delafossite CuAlO2 in R-3m, temperature: 300 by r2SCAN → lattice thermal conductivity along the most conductive direction at 300 K (BTE, r2SCAN) 72.04 W/mK, directionally averaged lattice thermal conductivity κl at 300 K for a monoisotopic composition (Peierls–Boltzmann equation, r2SCAN) 62.18 W/mK, Γ_4ph/Γ_total of heat-carrying phonons at 300 K (r2SCAN, BTE) 9.7 %, MFP below which phonons contribute 50% of κ_lat at 300 K (r²SCAN, BTE) 83.1 nm, lattice thermal conductivity along the a axis at 300 K from the Boltzmann transport equation with r2SCAN 55.96 W/mK, lattice thermal conductivity along the b axis at 300 K (BTE, r2SCAN) 55.96 W/mK; vs lab value: thermal conductivity = 3.5 W/(m K) (delafossite, 298 K)
cubic Ga4SnS4 in Pa-3 by HSEsol → calculated energy gap 2.80 eV
Cu3GeSe4 in I-42m, (001) surface by r2SCAN → work function φ 5.51 eV
monoclinic TlCoAsO4 in P2_1 by r2SCAN+U → G-modulus 15 GPa, elastic modulus (E) 40 GPa
rhombohedral RbTlS2 in R-3m by r2SCAN+rVV10 → density 5.56 g cm⁻³, decomposition energy ΔEd (compound minus competing phases) 77 meV/atom, crystal binding energy relative to isolated atoms 3.06 eV/atom
trigonal MgTiAs2O6 in P3m1, (11-20) slab by r2SCAN → surface energy σ 0.51 J/m^2
tetragonal Ag2MgSiTe4 in I-42m by r2SCAN+rVV10 → net magnetic moment μ 0.00 Bohr magnetons per atom
Rb2PbCdBr4Cl2 in P21/c, wavelength: 266, thickness: 1200, diameter: 40, bias: 3, gap: HSE06, bands: semilocal by a photodiode's simulation (drift-diffusion, with HSE06's gap and AMSET on r2SCAN's bands) → photodiode 3 dB bandwidth 1.54 GHz, photodiode quantum efficiency (QE) at 266 nm 100 %, efficiency-bandwidth product 1.54 GHz, photodiode saturation current density 160.0 A/cm²
monoclinic Cs2CdGeTe4 in C2/c, (100) slab by r2SCAN+rVV10 → surface energy σ 0.26 J/m^2
hexagonal Ti5Sb3 in P6_3/mcm by r2SCAN → rms Fermi velocity 2.16 10⁵ m/s, plasma energy along the a direction 1.63 eV, b-axis plasma frequency 1.63 eV, plasma frequency ωp along c 2.88 eV
hexagonal Ba3SbN in P6_3/mmc by r2SCAN → density 5.41 g cm⁻³, decomposition energy ΔEd (compound minus competing phases) 37 meV/atom, crystal binding energy relative to isolated atoms 3.74 eV/atom
orthorhombic SrDy2O4 in Pnma by HSE06 (remark: without spin-orbit coupling) → assured HSE06 electron DOS effective mass 0.78 m_0, smallest HSE06 direct gap between the first and second conduction bands near the band edge (up to 5 eV) 0.43 eV
monoclinic NiHf2S4 in Cm by Boltzmann transport at a constant relaxation time (r2SCAN's bands fitted to HSE06's, with spin-orbit coupling) → conductivity effective mass at a hole concentration of 10²⁰ cm⁻³ and 300 K 0.89 m_0, Seebeck coefficient at 300 K and a hole concentration of 10²⁰ cm⁻³ in the constant relaxation time approximation 128 μV K⁻¹, ratio of the maximum n-type power factor along the best axis to the worst-axis power factor at the same carrier concentration and 300 K 2.4, p-type PF_best/PF_worst at 300 K and the optimal doping for the best axis 1.6, n-type Nv*K* at 300 K and a carrier density of 10²⁰ cm⁻³ 4.5, Nv*K* for holes (p = 10²⁰ cm⁻³, T = 300 K) 1.3
monoclinic MgCdZn2Te4 in Pm by r2SCAN+rVV10 → density 5.20 g cm⁻³, decomposition energy ΔEd (compound minus competing phases) 25 meV/atom, crystal binding energy relative to isolated atoms 2.68 eV/atom
tetragonal HfRu2Ir2Ga3 in P-4m2 by r2SCAN+rVV10 → G-modulus 114 GPa, elastic modulus (E) 295 GPa
rhombohedral SnAs2S2 in R-3m by r2SCAN+rVV10 → density 4.54 g cm⁻³, crystal binding energy relative to isolated atoms 3.45 eV/atom, total DOS at the Fermi energy 0.099 per eV per atom
tetragonal Li5AgIn4Al2Te12 in I-4, (100) slab by r2SCAN → surface energy σ 0.57 J/m^2
half-Heusler NbIrGe by r2SCAN+rVV10 → formation enthalpy -0.71 eV/atom
cubic Hf3S4 in Pm-3m by r2SCAN → formation enthalpy -1.55 eV/atom
trigonal Al2Ta6O11 in P-3m1 by r2SCAN → G-modulus 108 GPa, elastic modulus (E) 279 GPa
hexagonal lead monotelluride in P6_3/mmc by HSE06 → calculated energy gap 0.97 eV; vs lab value: PbTe (NaCl type, Fm-3m): band gap = 0.29 eV (at L)
tetragonal RuOsGa2Al2 in P4/mmm by r2SCAN → formation enthalpy -0.50 eV/atom
orthorhombic Li3SnGe2 in Cmcm by r2SCAN+rVV10 → net magnetic moment μ 0.00 Bohr magnetons per atom
NbMo2Al in Cmmm by r2SCAN → bandwidth of hyperbolic dispersion 0.00 eV, CIE 1976 a,b chroma 2, L* value 83, CIE a* 1, b* 2, smallest eigenvalue of the plasma frequency tensor 1.34 eV
hexagonal ScNb3O6 in P6_322 by r2SCAN → mean linear thermal expansion coefficient at 300 K within the full quasi-harmonic approximation (r2SCAN) 6.0 ×10⁻⁶ K⁻¹, fraction of the positive contribution to thermal expansion canceled by modes with negative Grüneisen parameters at 300 K (r2SCAN) 0.00 %, r2SCAN lattice thermal conductivity to linear CTE ratio κL/α at 300 K 4.46 MW/m
zircon-type scandium(III) phosphate in I4_1/amd by r2SCAN+rVV10 → G-modulus 91 GPa, elastic modulus (E) 233 GPa
LaY(BH4)6 in Fm-3 by r2SCAN → formation enthalpy -0.34 eV/atom
Ag2ZnO2 in P21/c by r2SCAN → volume 14.9 Å^3/atom
Nb6InBi in Pm-3 by r2SCAN → formation enthalpy -0.04 eV/atom
RuVO4 in P21, double counting: following, bands: r2scan, kelvin: 600 by r2SCAN+DMFT at 600 K → sensitivity of the electrical resistivity to a factor-of-ten decrease in the assumed scattering rate 39 %, paramagnetic DMFT electronic thermal conductivity at 600 K 2.7 W/mK
hexagonal LiSrAsO4 in P6_3 by r2SCAN → formation enthalpy -2.33 eV/atom
CdI2-type silicon(IV) sulfide, carriers: electrons by full matrix elements in PBEsol, on HSE06's bands → μn computed using full matrix elements 120 cm2/V·s